Computed values

crystal, system, functional, remark, result
"β-Si3N4(0001) (NH2: 6.0 nm⁻², NH: 6.0 nm⁻²)", "band of the antisymmetric C-H stretch of CH3 bonded to C (4 modes per cell) at the reacting site before the step N-Hf(NH2)(NEtMe)2* + NH3 → N-Hf(NH2)2(NEtMe)* + HNEtMe (earlier: Hf(NEtMe)4 binds at N-H and loses NEtMe as HNEtMe, then NH3 replaces the grafted group's NEtMe with NH2, releasing HNEtMe), computational cell 1.5 nm² in area", PBEsol, -, mean length of the stretching bonds 1.104 Å
bare monoclinic ZrO2(-111), "band of the Si-O stretch of O bonded to Si and two Zr (mixed with the skeletal bend at Si bonded to three C and O; one mode per cell) at the reacting site after the step SiMe3(NMe2) → SiMe3* + NMe2*, 1.3 nm² cell", rev-vdW-DF2, the product may have lower forms, mean length of the stretching bonds 1.675 Å
Si(100)-2×1 saturated with one NH2 and one H per dimer (NH2 groups aligned on one side of the row), "band of the Si-N stretch of NH2 bonded to Si (3 modes per cell) at the reacting site before the step N-H* + SiMe3(NMe2) → N-SiMe3* + HNMe2, computational cell 1.2 nm² in area", r2SCAN+rVV10, -, mean length of the stretching bonds 1.743 Å; Cartesian force constant between the bond's two atoms (along the bond) 19.9 eV/Å²
bare (110)-oriented Mo, "band of the C-H stretch of CH bonded to two C and three Mo (mixed with the C-H stretch of CH bonded to two C, Mo and Pt; the higher in wavenumber of 2 such; one mode per cell) at the reacting site after the step Pt(MeCp)Me3 → Pt(MeCp)Me2* + Me*, computational cell 1.1 nm² in area", r2SCAN+rVV10, "other bonds also changed, which the equation doesn't show; the product may have lower forms", mean length of the stretching bonds 1.096 Å; Cartesian force constant between the bond's two atoms (along the bond) 29.5 eV/Å²; share of the named motion in the band 77 %
α-quartz SiO2(10-10) with a vicinal OH density of 7.6 per nm², "band of the O-H stretch of hydrogen-bonded OH bonded to Si (the lower in wavenumber of 2 such; one mode per cell) at the reacting site after the step O-H* + HfCl4 → O-HfCl3* + HCl, computational cell 1.3 nm² in area", PBEsol, the product may have lower forms, mean length of the stretching bonds 1.003 Å
"Ru(0001), with a quarter layer of O in hcp hollows (2×2)", "band of the symmetric C-H stretch of CH3 bonded to Al (one mode per cell) at the reacting site after the step AlMe3 → AlMe2* + Me*, 1.0 nm² cell", PBEsol, the product may have lower forms, mean length of the stretching bonds 1.104 Å
bare InP(110), "band of the symmetric Si-C stretch of CH3 bonded to Si (one mode per cell) at the reacting site after the step SiMe3(NMe2) → SiMe3* + NMe2*, computational cell 1.5 nm² in area", r2SCAN+rVV10, the product may have lower forms, mean length of the stretching bonds 1.868 Å; Cartesian force constant between the bond's two atoms (along the bond) 14.3 eV/Å²
clean (-111) surface of HfO2 in the monoclinic phase, "band of the Si-O stretch of O bonded to two Hf and Si (mixed with the skeletal bend at Si bonded to three C and O; one mode per cell) at the reacting site after the step SiMe3Cl → SiMe3* + Cl*, computational cell 1.3 nm² in area", r2SCAN+rVV10, the product may have lower forms, mean length of the stretching bonds 1.672 Å; Cartesian force constant between the bond's two atoms (along the bond) 19.0 eV/Å²; share of the named motion in the band 56 %